DFT results

[r²SCAN with a full core hole] low-density a-InGaZnO4 model with ρ = 5.53 g·cm⁻³, O atom (neighbours Ga at 1.91 Å (which has 4 O), Zn at 1.98 Å (4 O), Zn at 2.06 Å (4 O), In at 2.27 Å (5 O); 2.33 Å from the defect) at an O vacancy (charge +2; the missing O was bonded to 1 Ga and 2 Zn; nearest metals Zn at 2.2 Å, Ga at 2.3 Å, Zn at 2.5 Å, Zn at 3.1 Å and Ga at 3.7 Å), 1 eV broadening applied, energy calibrant: measured ZnO peak (remark: such values missed their lab check; a learned potential made the glass): onset of the O K-edge absorption (where the cross-section reaches 0.25 Mb) = 532.67 eV, centroid of the O K-edge absorption (over 528 to 548 eV) = 538.25 eV, peak energy of the O K-edge absorption (1st of 2 peaks) = 534.5 eV, peak energy of the O K-edge absorption (2nd of 2 peaks) = 543.6 eV